When ScZr3C2 (scandium zirconium carbide) [P-3m1] is calculated with r2SCAN, the nearest-neighbour bond length d(Zr–C) is 2.28 angstrom and the nearest-neighbour bond length d(Sc–C) is 2.31 angstrom. When the Ba-Sr-Rh-Pd compound Ba6Sr2RhPd [Fm-3m] is calculated with r2SCAN, the V/N is 50 Å3/atom. When Cs2IrI2Cl4 [I4/mmm] is calculated with r2SCAN+rVV10, the mean atoms-in-molecules (AIM) charge on Cs is 0.86 e, the mean atoms-in-molecules (AIM) charge on Ir is 0.89 e, the mean atoms-in-molecules (AIM) charge on I is -0.19 e and the mean atoms-in-molecules (AIM) charge on Cl is -0.55 e. We ran HSE06 on CdBe2Se3 (cadmium beryllium selenide) [Fdd2] and found that its calculated band gap E_g is 3.3 eV. We ran r2SCAN on the Y-Mg-Pd-Ga compound YMgPd2Ga2 [P-3m1] and found that its mean atoms-in-molecules (AIM) charge on Y is 1.76 e, its mean atoms-in-molecules (AIM) charge on Mg is 1.59 e, its mean atoms-in-molecules (AIM) charge on Pd is -1.40 e and its mean atoms-in-molecules (AIM) charge on Ga is -0.28 e. Measurements on Na2Fe(SO4)2·4H2O (P21/c) find a refractive index of 1.493 (at 589 nm, least principal value). When Na2Fe(SO4)2·4H2O [P2_1/c] is calculated with r2SCAN+U shifted to the HSE06 gap, the refractive index at 589 nm in a direction 40° from the a axis is 1.55, the n (λ = 589 nm, E at 49° to c) is 1.56 and the n_b(589 nm) is 1.56. When TlPdPu2S4 [Cmcm] is calculated with r2SCAN, the nearest-neighbour bond length d(Pd–S) is 2.41 angstrom, the nearest-neighbour bond length d(Pu–S) is 2.75 angstrom and the nearest-neighbour bond length d(Tl–S) is 3.18 angstrom. We ran r2SCAN on Ag2Se2O7 [C2/m] and found that its nearest-neighbour bond length d(Se–O) is 1.63 angstrom and its nearest-neighbour bond length d(Ag–O) is 2.38 angstrom. When Mg3Cu2Zn2P4 (magnesium copper zinc phosphide) [P-3m1] is calculated with HSE06, the calculated band gap E_g is 0.1 eV. When Ba2La4Sb3N2 [I4/mmm] is calculated with r2SCAN+rVV10, the barium electric field gradient (V_zz) is -8.24 ×10²¹ V/m², the EFG asymmetry (Ba) is 0.00, the size of the Ba NMR quadrupolar coupling C_Q is 47.0 MHz, the highest Ba NQR frequency is 23.5 MHz, the lanthanum electric field gradient (V_zz) is -25.5 ×10²¹ V/m² and the EFG asymmetry (La) is 0.33. We ran r2SCAN on LiCa2Rh3 [R-3m] and found that its V/N is 18 Å3/atom. We ran r2SCAN+rVV10 on CrPSe3S [C2/m] and found that its maximum sphere-projected spin moment is 2.79 μ_B.